DFT results

| compound | symmetry | method | calculated band gap [eV] |
|---|---|---|---|
| Pb₄TeS₃ | Pm3̄m | HSEsol | 0.5 |